Calculated properties

## In$_{4}$AlP$_{4}$Sb (Imm2), at 4 GPa
DFT-LDA results
calculated lowest direct band-gap energy E$_{dir}$: 0.368 eV

## BeAg2SnTe3S (P1, #1)
HSE results
calculated lowest direct band-gap energy E$_{dir}$: 1.372 eV
median optical transition energy: 4.808 eV

## CSe$_{2}$ (Pa$\bar{3}$)
rev-vdW-DF2 results
calculated lowest direct band-gap energy E$_{dir}$: 2.415 eV

## C$_{8}$H$_{10}$N$_{14}$O$_{4}$ (P$\bar{1}$), +2% biaxial strain in the (001) plane, other dimensions held
PBEsol0 results
calculated lowest direct band-gap energy E$_{dir}$: 4.178 eV

## CuBSSe (Cc), -0.8% biaxial strain in the (100) plane
HSE results
calculated lowest direct band-gap energy E$_{dir}$: 2.389 eV
median optical transition energy: 6.755 eV
total energy per atom referenced to zero strain: 1.392 meV/atom
avg. in-plane stress (+ = tension): -1.804 GPa

## Y3ScO6 (R3), +1.6% uniaxial strain along [0001]
DFT-LDA results
calculated lowest direct band-gap energy E$_{dir}$: 4.555 eV

## Zr$_{2}$Pt$_{2}$S$_{6}$TeSe (P1)
HSE06+D3(BJ) results
calculated lowest direct band-gap energy E$_{dir}$: 1.247 eV
hole effective mass (harmonic mean over directions): 0.520 m0

## PtSCl$_{2}$ (P$\bar{1}$)
TASK results
calculated lowest direct band-gap energy E$_{dir}$: 2.379 eV

## BaSrTl$_{2}$I$_{6}$ (R3), +1.5% uniaxial strain along [0001]
HSE results
calculated lowest direct band-gap energy E$_{dir}$: 4.308 eV
median optical transition energy: 6.656 eV

## chalcopyrite AgGaS$_{2}$ (I$\bar{4}$2d), +1.6% biaxial strain in the (100) plane
SG4 results
calculated lowest direct band-gap energy E$_{dir}$: 0.982 eV
experiment: unstrained AgGaS2 (I-42d): band gap 2.64 eV (300 K, direct, absorption)

## YNiSb (F$\bar{4}$3m)
GW (G₀W₀@PBE) results
calculated lowest direct band-gap energy E$_{dir}$: 1.652 eV

## BaSi$_{7}$P$_{10}$ (P1), +1.6% biaxial strain in the (001) plane, other dimensions held
PBE0 results
calculated lowest direct band-gap energy E$_{dir}$: 2.226 eV

## C$_{3}$H$_{5}$N$_{3}$O$_{4}$ (Cc), at 3 GPa
HSE06+D3(BJ) results
calculated lowest direct band-gap energy E$_{dir}$: 5.035 eV

## Si6H12N3OP (R3m)
HISS+SOC results
calculated lowest direct band-gap energy E$_{dir}$: 4.432 eV

## Cd$_{3}$Hg$_{2}$Se$_{4}$Te (R3m)
HISS+SOC results
calculated lowest direct band-gap energy E$_{dir}$: 0.332 eV
hole effective mass (harmonic mean over directions): 0.172 m0

## C5H3ClN2O2 (P1), at 2 GPa
HSE06+D3(BJ) results
calculated lowest direct band-gap energy E$_{dir}$: 3.698 eV